First-principles data

At the transition-state theory on RPBE//r²SCAN+rVV10 level, the etch step (*Si)2(*SiH)SiH + H2O(g) → (*Si)2(*SiH)Si(OH) + H2(g) (H2O replacing H) on (2×1) Si(100) with H on every dimer atom, one each (1.18 nm² cell) (remark: r2SCAN+rVV10 missed its lab check on barriers) shows a log10 of the reaction rate per free site (s⁻¹) from the gas at 1 Torr and 25 °C of -25.0, a log10 of the reaction rate per free site (s⁻¹) from the gas at 1 Torr and 250 °C of -13.1 and a log10 of the reaction rate per free site (s⁻¹) from the gas at 1 Torr and 600 °C of -6.6.